Calculated properties

We ran rev-vdW-DF2 on an antiparallel bilayer of Sb2Te3 in AbCaB BaCbA stacking (stacking sequence read from the bottom up, capital letters denote anions) (remark: not checked against measurements; sensitive to the choice of valence shells) and found that its energy relative to AbCaB CbAcB stacking is 155.96 meV per unit cell and its vertical distance between the nearest atomic planes of adjacent layers is 3.856 Å.